{"compound": "CaTaN2", "space_group": "R-3m, no. 166", "system": "(10-10) surface, slab thickness = 5.4 Å", "method": "MACE-MPA-0 (machine-learned potential)", "surface formation energy [J m-2]": 1.61}
{"compound": "ordered Cd0.25Hg0.75Se0.75Te0.25", "space_group": "R3m, no. 160", "system": "neutral Te-on-Cd antisite (Te_Cd), 32 atoms per supercell", "method": "AM05", "calculated electronic gap between occupied and empty levels [eV]": 0.000}
{"compound": "La5Ru3Ga2", "space_group": "I2_13, no. 199", "system": "Pb incorporated on the Ga sublattice (Pb_Ga), 1 of 8 replaced", "method": "r2SCAN+SOC", "remark": "doubtful: it includes the strain energy of another functional's geometry", "ΔE_sub [eV]": 0.27}
{"compound": "Rh3Cu4", "space_group": "I4/mmm, no. 139", "method": "SG4", "mean density of states in a window of roughly ±0.4 eV centred on EF [states/eV per atom]": 1.011}